alpha-quartz SiO2 [P3221], C on O's site, charge -2, C1 symmetry, local vibrational mode: the only one, in a phonon gap; r²SCAN; fractional contribution of the defect's carbon atom to the kinetic energy of the mode: 0.49; mode KE fraction on one nearby O: 0.17; fractional contribution to the mode kinetic energy from a Si neighbour 1.78 Å away from the C of the defect: 0.07; mode KE fraction on one nearby Si: 0.06; fractional contribution to the mode kinetic energy from a Si neighbour 1.76 Å away from the C of the defect: 0.04; fractional contribution to the mode kinetic energy from a Si neighbour 1.75 Å away from the C of the defect: 0.03
4H-SiC, H-N pair (H(i)–N(i)), 4H polytype, charge 0, Cs symmetry, local vibrational mode: the 7th highest of 8, in a phonon gap; r²SCAN; fractional contribution of the defect's hydrogen atom to the kinetic energy of the mode: 0.02